Simulation summary

compound, case, method, remark, "EB(Zr 3d5/2) (adsorbate-free surface E_vac = 0, calibrated to one experimental line) [eV]"
hydroxyl-covered monoclinic ZrO2(-111) with a bridging OH density of 4.5 × 10¹⁴ cm⁻², "surface Zr atom (bonded to 6 O; 1.8 Å below the adsorbate-free surface's top heavy atom) beside reacted Hf(NEt2)4 (turned into C16H41HfN4 (with H from the slab, on O)), areal coverage of 0.56 per square nanometer", r²SCAN ΔSCF on r²SCAN+rVV10 geometries, "its lab check passed, but had no case like this; its calibration, in a metal, may not carry over; other products may be lower; less sure for a transition metal in a compound", 186.16
unpassivated germanium (100) in the p(2×2) tilted-dimer structure, "Zr atom (bonded to 3 N and 5 C) of intact adsorbed ZrCp(NMe2)3, areal coverage of 0.78 per square nanometer", HSE06 ΔSCF on r²SCAN+rVV10 geometries, "its lab check passed, but had no case like this; its calibration, in a metal, may not carry over; less sure, as electrons probably drifted into a level that the hole pulls down; less sure for a transition metal in a compound", 186.68
(0001) surface of β-Si3N4 with NH2 and NH coverages of 6.0 and 6.0 nm⁻², "Zr atom (in C6H18N3Zr; bonded to 3 N, and to 2 N of the surface) of the adsorbed product of the step N-Zr(NEtMe)3* + NH3 → N-Zr(NH2)(NEtMe)2* + HNEtMe (earlier: Zr(NEtMe)4 binds at N-H and loses NEtMe as HNEtMe), areal coverage of 0.67 per square nanometer", PBEsol ΔSCF on r²SCAN+rVV10 geometries, "its lab check passed, but had no case like this; its calibration, in a metal, may not carry over; the product may have lower forms; less sure for a transition metal in a compound", 183.87
pristine wurtzite ZnO(10-10), "Zr atom (in C9H17N2Zr; bonded to 2 N and 5 C, and to 2 O of the surface) of the adsorbed product of the step ZrCp(NMe2)3 → Zr(C5H5)(NMe2)2* + NMe2*, areal coverage of 0.75 per square nanometer", HSE06 ΔSCF on r²SCAN+rVV10 geometries, "its lab check passed, but had no case like this; its calibration, in a metal, may not carry over; the product may have lower forms; less sure for a transition metal in a compound", 187.04